borophosphosilicate glass with three B and two P to 14 Si (modelled as Si28B6P4O75), reaction P=O + HCl → P(Cl)-OH of one molecule with one P=O bond, at one 1.45 Å bond picked as typical, with the attacked P bonded to O at 1.45, O at 1.57, O at 1.57 and O at 1.58 Å, and the double bond's O to 1 P by r²SCAN+rVV10 (remark: the glass is a bond-switching model) → zero-point contribution to the precursor-state energy (referenced to the gas-phase molecule and pristine glass) 0.06 eV, zero-point vibrational energy (ZPVE) correction to the saddle-point energy relative to the free molecule and the gas-free glass 0.14 eV, change in zero-point energy on reaction (from the free molecule and the empty glass) 0.16 eV
monoclinic hafnium(IV) oxide (P2$_{1}$/c), vacancy–silicon defect pair (VHf–SiHf), charge -3, C1 symmetry, atom: the defect's Si, with 4 O and 1 Hf as neighbours by DFT (r2SCAN) → ω$_{E}$ (stiffest axis, all other atoms clamped) 767 cm-1, single-atom vibrational frequency along the axis of intermediate stiffness with all other atoms frozen 671 cm-1, lowest principal Einstein frequency of the atom with the rest of the lattice held fixed 505 cm-1
aqueous Si(CH$_{3}$)(NH$_{2}$)$_{2}$-NHSiH$_{3}$ + H$_{2}$PO$_{4}$⁻ reaction (Si–N cleavage, SiCN cluster model), 3 further explicit waters, etchant at 1 mol/L, associative path by ωB97M-V/SMD//B3LYP-D4 (remark: this method missed its lab check; the change with temperature is unreliable; probably overstates the barrier, as another protonated group would leave first; ωB97M-V's Si-N barriers are far below those from measured etch rates) → Gibbs free energy barrier at 80 °C (largest rise from the reactants or any preceding minimum, including off-path minima) 39.5 kJ/mol, log10 of the pseudo-first-order Eyring rate constant per bond in s⁻¹ at 80 °C and 1 mol/L etchant 7.0, Gibbs free energy barrier at 160 °C (largest rise from the reactants or any preceding minimum, including off-path minima) 54.7 kJ/mol, log10 of the pseudo-first-order Eyring rate constant per bond in s⁻¹ at 160 °C and 1 mol/L etchant 6.4
wet-etch step in which aqueous F⁻ breaks the Ge-N bond of GeF$_{3}$-NH$_{2}$ (a surface cluster model of surface-oxidized germanium nitride), 3 further explicit waters, etchant at 1 mol/L, associative path by LC-ωPBE-D3(BJ)/SMD//B3LYP-D4 (remark: this method missed its lab check; the change with temperature is unreliable) → log10 of the pseudo-first-order Eyring rate constant per bond in s⁻¹ at 80 °C and 1 mol/L etchant 1.8
clean rutile-type SnO$_{2}$(110), etch step *OH + *OH → *O + H2O(g) (H2O forming from OH and a neighbouring OH; once the site has reacted with 2 HCl), 1.29 nm² cell by transition-state theory on RPBE//r²SCAN+rVV10 (remark: not checked against measurements; sensitive to the slab's thickness; the initial surface may have a lower form; the products lie above the transition state) → base-10 logarithm of the rate constant k (s⁻¹) for crossing the activation barrier at 25 °C -19.8, base-10 logarithm of the rate constant k (s⁻¹) for crossing the activation barrier at 250 °C -5.5, base-10 logarithm of the rate constant k (s⁻¹) for crossing the activation barrier at 600 °C 2.1
α-aluminum(III) oxide, fluorine–calcium defect pair (FO–CaAl), charge +2, spin 1, about C1 symmetry, nucleus: F with 2 Al at 1.84 to 2.01 Å and 1 Ca at 2.10 Å, part of the defect, 5.7 Å from the atom with the most spin by hybrid DFT (HSE06) (remark: in a test radical the isotropic part was over 25% off the all-electron value) → isotropic part of the fluorine-19 hyperfine coupling -0.65 MHz, ¹⁹F axial hyperfine parameter (A∥ − a$_{iso}$)/2 0.60 MHz
pristine (111) facet of Ir, ordered monolayer of the carboxylic acid C5H10O2 (R-COOH → RCOO* + ½ H2, R = butyl) by rev-vdW-DF2 (remark: not checked against measurements; a thicker slab probably binds a little more strongly; a small difference, which magnifies errors) → differential reaction energy per molecule from 3.93 to 4.49 molecules/nm² (negative = favorable) -1.0 eV, differential reaction energy per molecule from 4.49 to 5.24 molecules/nm² (negative = favorable) -0.9 eV
gas-phase dissociative ionization e⁻ + Co(CO)2(NO)(py) → Co(CO)2(py) + NO⁺ + 2 e⁻, py: pyridine by r²SCAN-D4//ωB97X-D3(BJ) (remark: not checked against measurements) → thermochemical threshold at 0 K 12.10 eV
MgCl2(10-14), ligand transfer Cl* + Zn(C2H5)2 → C2H5* + ZnCl(C2H5), which hands C2H5 to a top Mg atom (originally bonded to 5 Cl), 1.56 nm² cell by r²SCAN+rVV10 (remark: this method missed its lab check on barriers; a lower path may exist; the saddle may be that of another motion) → barrier height measured from the adsorbed state 1.65 eV, transition state energy with respect to the separated reactants 0.91 eV, energy barrier of the back reaction from the adsorbed products 0.38 eV
cubic yttrium sesquioxide, hydrogen–nitrogen defect pair (H$_{i}$–N$_{O}$), charge +1, spin 1/2, about C1 symmetry, nucleus: Y with 5 O at 2.19 to 2.34 Å, 1 N at 2.40 Å and 1 H at 2.66 Å, 2.4 Å from the atom with the most spin by PBEsol on HSE06 geometries (remark: this charge is never the stable one; the isotropic part lacks core polarization) → ⁸⁹Y isotropic hyperfine coupling constant 5.26 MHz, A$_{dip}$(⁸⁹Y) (A∥ = A$_{iso}$ + 2A_dip) -0.75 MHz
InGaZnO$_{4}$ in the amorphous state, reaction Zn-O + H2 → Zn-H + H-O of one molecule with one Zn-O bond, at one 1.99 Å bond picked for a low product, with the attacked Zn bonded to 4 O, and the leaving O to 1 Ga, 1 Zn and 1 In at angles of 100° and 116° to the bond by r²SCAN on r²SCAN+rVV10 geometries (remark: barely checked against measurements; a learned potential made the glass; other bonds change too; probably about 0.2 eV too low, to judge by coupled cluster on molecules; the search is unsure in glasses with a metal; reducing the cations instead may be far more favourable) → ΔE‡ relative to the molecule's lowest minimum beside the bond 0.44 eV
W vacancy in C11b-WSi$_{2}$(101) (Si termination), ideal cut, lowest-energy termination by DFT (PBEsol) (remark: the same calculation in r2SCAN missed its lab check on pure metals' adatoms; a lower path may exist; a lower form of the defect may exist; may depend on the cell's size; may not be converged with the cell's size; uses lower magnetic states in which it wasn't relaxed; this ideal face wouldn't be stable in equilibrium) → E$_{m}$ (∥ [010]) 2.84 eV, diffusion activation energy Q = E$_{f}$ + E$_{m}$ along [010], stoichiometric crystal at 300 °C 4.13 eV, energy difference ΔE (saddle point minus unreconstructed defect) for the [010] migration path 2.84 eV, E$_{m⊥}$, migration barrier perpendicular to the [010] direction 3.98 eV, diffusion activation energy normal to [010], including the defect formation energy, for the stoichiometric crystal at 300 °C 5.27 eV, transition-state energy relative to the unreconstructed defect for migration perpendicular to [010] 3.98 eV
near-interface In vacancy at Al$_{2}$O$_{3}$ on In-terminated InP(001), 6.5 Å into the InP from interface 1, the upper cation-terminated (001) face of InP against Al2O3, at a site bonded to 4 P by hybrid DFT (HSE06) (remark: one site in one model; the defect moves or rebonds away from this site) → net spin polarization N↑ − N↓ in charge state +1 0.00 μ_B, minimum phosphorus–phosphorus separation across the vacancy in the +1 charge state 2.24 angstrom
amorphous In-Ga-Zn oxide (In:Ga:Zn = 2:1:1), O atom (bonded to 1 In and 2 Ga; 2.98 Å from the defect) at an O vacancy holding one H (charge +1; as H on metal; the missing O was bonded to 1 In and 2 Ga; nearest metals Ga at 1.7 Å, Ga at 2.2 Å, In at 2.3 Å, In at 3.0 Å and Zn at 3.4 Å) by DFT (r2SCAN) (remark: not checked against measurements; a learned potential made the glass; without the cell's charged background, about 0.2 eV higher per unit of positive charge; with the core hole its sign may differ) → O 1s BE shift (initial state only) vs. mean O BE of the defect-free film 0.01 eV, initial-state oxygen 1s core-electron binding energy minus that of the same atom without the defect 0.05 eV
hexagonal zirconium boride (ZrB$_{2}$) (P6/mmm), lithium atom occupying a zirconium lattice site (LiZr) by DFT (r2SCAN) → Bader charge on Li 0.88 e, local magnetic moment on Li 0 μ_B, relaxation volume -2.9 Å3, minimum Li-B distance 2.52 angstrom, minimum Li-Zr distance 3.14 angstrom
dissociation of adsorbed Ta(HI)NI$_{3}$ to adsorbed TaNI$_{3}$ and HI on N-terminated ε-TaN(10$\bar{1}$1) by harmonic transition-state theory on optB88-vdW//rev-vdW-DF2 (remark: the same calculation in rev-vdW-DF2 missed its lab check on barriers; only an estimate, as no saddle converged) → base-10 logarithm of the forward reaction rate constant in s⁻¹ at 200 °C 6.7, base-10 logarithm of the forward reaction rate constant in s⁻¹ at 300 °C 7.8, base-10 logarithm of the forward reaction rate constant in s⁻¹ at 400 °C 8.6, log₁₀(k_−1/s⁻¹), reverse step, per site with θ = 1 for each reacting adsorbate, T = 300 °C -1.2